DFT results

Formula, Symmetry, Case, Theory, Result
BaSb2B2O7, #155, "germanium-for-antimony substitution (GeSb), 1 out of 8", DD-r2SCANH, calculated E_LUMO − E_HOMO 3.087 eV; total magnetic moment per cell 1 Bohr magnetons; largest local magnetic moment (spin contribution) 0.124 Bohr magnetons
AgH2SO5, #2, "neutral silver vacancy (VAg) (site 1 of 2), calculated in a cell of 36 atoms", hybrid DFT (HSE06), calculated E_LUMO − E_HOMO 1.288 eV; total magnetic moment per cell 1 Bohr magnetons; largest local magnetic moment (spin contribution) 0.566 Bohr magnetons
Cs4RbKSb2, #187, "neutral antimony vacancy (VSb) (next to 8 Cs and 3 K), calculated in a cell of 32 atoms", DFT (LDA), calculated E_LUMO − E_HOMO 0.000 eV
In3Ga5Sb8, #156, "neutral indium vacancy (VIn) (site 3 of 3), calculated in a cell of 48 atoms", HISS, calculated E_LUMO − E_HOMO 0.000 eV